Computed values

Compound	Theory	Remark	log10(compensating charge concentration [cm^-3])
WSe2 with 10% WS2, doped with 10^20.7 cm⁻³ Ta, grown at 1100 °C with anion share 0.8	VASP (PBEsol)	an upper limit	12